Calculated properties

PBEsol gives Pt5Cu7 (space group Cm) a mean distance from the Cu site to its 12 nearest neighbours of 2.621 Å.
r²SCAN predicts that Al5Cu3 (space group C2/m) has a mean distance from the Cu site to its 12 nearest neighbours of 2.660 Å.